DFT results

According to LAK on r2SCAN geometries, a Ga atom (neighbours O at 1.80, 1.81, 1.90 and 1.96 Å; nearest metal Zn at 2.89 Å; 4.81 Å from the defect) at an O vacancy (charge +1; the missing O was bonded to 2 Ga and 1 Zn; nearest metals Ga at 1.7 Å, Zn at 2.3 Å, Ga at 3.1 Å, Ga at 3.3 Å and Ga at 3.4 Å) in a-GaZnO (Ga:Zn = 2:1) (remark: not checked against measurements; a learned potential made the glass; it may ionize in a larger cell; the isotropic part lacks core polarization; this form is never the stable one in HSE06) has a Ga-69 isotropic HFCC of 57.7 MHz, a ⁶⁹Ga principal HFCC (smallest in magnitude) of 56.6 MHz, an intermediate-magnitude principal value of the ⁶⁹Ga hyperfine tensor of 56.8 MHz and a principal ⁶⁹Ga HFCC (largest in magnitude) of 59.9 MHz.
According to r2SCAN, a Ga atom (neighbours O at 1.84, 1.85 and 1.89 Å; nearest metal Zn at 2.94 Å; 1.62 Å from the defect) with the most spin in its sphere at an O vacancy with one H 3.2 Å away (charge 0; as H on metal; the missing O was bonded to 2 Ga and 1 Zn; the metals nearest to the vacant site are Ga at 1.6 Å, Zn at 1.7 Å, Zn at 2.6 Å, Ga at 3.1 Å and Ga at 3.2 Å) in a-GaZnO (Ga:Zn = 1:1) (remark: not checked against measurements; a learned potential made the glass; this method's Ga and In couplings were 30 to 70% too small in two measured radicals; the isotropic part lacks core polarization; this form is never the stable one in HSE06) has a Ga-69 isotropic HFCC of 1946 MHz, a ⁶⁹Ga principal HFCC (smallest in magnitude) of 1870 MHz, an intermediate-magnitude principal value of the ⁶⁹Ga hyperfine tensor of 1872 MHz and a principal ⁶⁹Ga HFCC (largest in magnitude) of 2097 MHz.
At the r2SCAN level, a Ga atom (neighbours O at 1.83, 1.83 and 1.84 Å; nearest metal Zn at 2.89 Å; 1.68 Å from the defect) with the most spin in its sphere at an O vacancy with one H 2.5 Å away (charge 0; as H on metal; the missing O was bonded to 1 Ga and 2 Zn; the metals nearest to the vacant site are Ga at 1.7 Å, Zn at 1.8 Å, Zn at 2.2 Å, Ga at 3.5 Å and Zn at 3.6 Å) in amorphous InGaZnO4 of low density (5.24 g/cm³) (remark: not checked against measurements; a learned potential made the glass; this method's Ga and In couplings were 30 to 70% too small in two measured radicals; the isotropic part lacks core polarization; this form is never the stable one in HSE06) shows a Ga-69 isotropic HFCC of 1025 MHz, a ⁶⁹Ga principal HFCC (smallest in magnitude) of 967 MHz, an intermediate-magnitude principal value of the ⁶⁹Ga hyperfine tensor of 968 MHz and a principal ⁶⁹Ga HFCC (largest in magnitude) of 1140 MHz.
According to HSE06 on r2SCAN geometries, a Ga atom (neighbours O at 1.78, 1.86, 1.89 and 1.95 Å; nearest metal Zn at 3.11 Å; 4.55 Å from the defect) at an O vacancy (charge +1; the missing O was bonded to 3 Ga; nearest metals Ga at 1.5 Å, Ga at 1.7 Å, Ga at 3.0 Å, Ga at 3.2 Å and Ga at 3.6 Å) in a-GaZnO (Ga:Zn = 5:1) (remark: not checked against measurements; a learned potential made the glass; this method's Ga and In couplings were 30 to 70% too small in two measured radicals; the isotropic part lacks core polarization; this form is never the stable one in HSE06) has a Ga-69 isotropic HFCC of 23.6 MHz, a ⁶⁹Ga principal HFCC (smallest in magnitude) of 21.7 MHz, an intermediate-magnitude principal value of the ⁶⁹Ga hyperfine tensor of 21.8 MHz and a principal ⁶⁹Ga HFCC (largest in magnitude) of 27.3 MHz.
According to HSE06 on r2SCAN geometries, a Ga atom (neighbours O at 1.83, 1.84, 1.88 and 1.89 Å; nearest metal Zn at 2.89 Å; 4.05 Å from the defect) at an O vacancy holding one H (charge 0; as H on metal; the missing O was bonded to 1 In and 2 Ga; nearest metals Ga at 1.7 Å, In at 2.2 Å, Ga at 2.8 Å, Ga at 2.8 Å and Ga at 3.3 Å) in amorphous In-Ga-Zn-O (In:Ga:Zn = 1:3:2) (remark: not checked against measurements; a learned potential made the glass; this method's Ga and In couplings were 30 to 70% too small in two measured radicals; the isotropic part lacks core polarization; this form is never the stable one in HSE06) has a Ga-69 isotropic HFCC of 68.8 MHz, a ⁶⁹Ga principal HFCC (smallest in magnitude) of 65.2 MHz, an intermediate-magnitude principal value of the ⁶⁹Ga hyperfine tensor of 65.7 MHz and a principal ⁶⁹Ga HFCC (largest in magnitude) of 75.6 MHz.
According to HSE06 on r2SCAN geometries, the metal with the most spin at an O vacancy holding one H (charge 0; with one electron trapped on metals) in a-InGaO (In:Ga = 1:5) (remark: not checked against measurements; a learned potential made the glass; this method's Ga and In couplings were 30 to 70% too small in two measured radicals; the isotropic part lacks core polarization; such forms are almost never the stable ones; some sites may ionize in a larger cell) has an average ⁶⁹Ga A_iso over 17 sites where that is Ga of 2673 MHz, a lowest isotropic ⁶⁹Ga hyperfine coupling constant among 17 sites where that is Ga of 1079 MHz, a maximum ⁶⁹Ga A_iso over 17 sites where that is Ga of 4004 MHz, a 1σ of the ⁶⁹Ga Fermi-contact hyperfine coupling across 17 sites where that is Ga of 897 MHz, an isotropic ⁶⁹Ga hyperfine coupling (mean over the 13 sites where it's bonded to 3 O) of 2799 MHz and an isotropic ⁶⁹Ga hyperfine coupling (mean over the 4 sites where it's bonded to 4 O) of 2265 MHz.